formula; symmetry; theory; theoretical bandgap energy [eV]
rhombohedral Bi2SbScSe6; R3m, rhombohedral; rev-vdW-DF2; 0.41
monoclinic GeSi7TaW3; Cm, monoclinic; DFT (PBEsol); 0.00